{"compound": "rhombohedral KGdTe2", "space_group": "R-3m", "system": "uniaxial [0001] strain of -0.8%", "method": "PET-OMat-S (machine-learned potential)", "remark": "without LO-TO splitting", "ω_max(Γ) [cm⁻¹]": 138}
{"compound": "tetragonal Hf2AgIn", "space_group": "P4/mmm", "method": "HSE06", "remark": "without LO-TO splitting", "ω_max(Γ) [cm⁻¹]": 157}
{"compound": "orthorhombic Si2Ge3C", "space_group": "Imm2", "system": "P = 10 GPa", "method": "LDA", "remark": "without LO-TO splitting", "ω_max(Γ) [cm⁻¹]": 713}
{"compound": "trigonal Cu2NiO2", "space_group": "P-3m1", "method": "r²SCAN", "remark": "without LO-TO splitting", "ω_max(Γ) [cm⁻¹]": 415}
{"compound": "trigonal InAl3P3As", "space_group": "P3m1", "method": "r²SCAN", "remark": "without LO-TO splitting", "ω_max(Γ) [cm⁻¹]": 456}
{"compound": "Sn3SiGe4", "space_group": "Pmm2", "system": "at 6 GPa", "method": "GFN1-xTB (tight binding)", "remark": "without LO-TO splitting", "ω_max(Γ) [cm⁻¹]": 396}
{"compound": "1T-SnSe2", "space_group": "P-3m1", "system": "sheared by +1.12% between the [11-20] and [0001] axes", "method": "HSE06+D3", "remark": "without LO-TO splitting", "ω_max(Γ) [cm⁻¹]": 259}
{"compound": "HgZn4Te5", "space_group": "Imm2", "method": "PBEsol", "remark": "without LO-TO splitting", "ω_max(Γ) [cm⁻¹]": 188}
{"compound": "tetragonal Li2HgSnTe4", "space_group": "I-42m", "method": "PBEsol", "remark": "without LO-TO splitting", "ω_max(Γ) [cm⁻¹]": 347}
{"compound": "tetragonal TaNbAgNi", "space_group": "P4mm", "method": "PBEsol", "remark": "without LO-TO splitting", "ω_max(Γ) [cm⁻¹]": 212}
{"compound": "hexagonal Zr4AsC2S", "space_group": "P-6m2", "method": "MACE-MPA-0 (machine-learned potential)", "remark": "without LO-TO splitting", "ω_max(Γ) [cm⁻¹]": 436}
{"compound": "hexagonal CsIF2", "space_group": "P6_3/mmc", "method": "PBEsol+D3(BJ)", "remark": "without LO-TO splitting", "ω_max(Γ) [cm⁻¹]": 474}
{"compound": "tetragonal Al2CS", "space_group": "I-42d", "method": "r²SCAN", "remark": "without LO-TO splitting", "ω_max(Γ) [cm⁻¹]": 767}
{"compound": "tetragonal YScV2O8", "space_group": "I-4", "system": "+0.75% biaxial strain parallel to (001)", "method": "PBEsol", "remark": "without LO-TO splitting", "ω_max(Γ) [cm⁻¹]": 820}
{"compound": "tetragonal TiNbGa2As2", "space_group": "P4mm", "method": "HSE06", "remark": "without LO-TO splitting", "ω_max(Γ) [cm⁻¹]": 276}
{"compound": "rhombohedral Mg2SeTe", "space_group": "R-3m", "system": "uniaxial [1-100] strain of +1%, laterally clamped", "method": "PET-OMat-S (machine-learned potential)", "remark": "without LO-TO splitting", "ω_max(Γ) [cm⁻¹]": 292}